According to PBEsol on HSE06 geometries, a pair made of Al-site Ca and Al-site Hf in alpha-aluminium oxide (charge +1, spin 1/2, about C1 symmetry, nucleus: Al with 6 O at 1.80 to 2.01 Å, 1.97 Å from the atom with the most spin) has a ²⁷Al CQ of 4.69 MHz and an integrated spin magnetization in the atom's Voronoi volume of -0.005 electrons.